First-principles data

atomic fluorine adsorbed on Al-terminated NiAl(100) was studied in rev-vdW-DF2, where its adsorption-induced change in zero-point energy equals 0.05 eV, its net QTAIM charge on the adsorbate equals -0.91 e, its adsorption-induced work function change at a coverage of one adsorbate per 1.0 nm² equals 0.33 eV and its ω_max of the adsorbate (harmonic) equals 563 1/cm.